MgNaO6WY [P21] by the RPA on the volume (on r2SCAN's orbitals) -> volume in the random-phase approximation 11.42 A^3/atom
Mg2ZnN2 [I4/mmm] by the RPA on the volume (on r2SCAN's orbitals) -> volume in the random-phase approximation 12.02 A^3/atom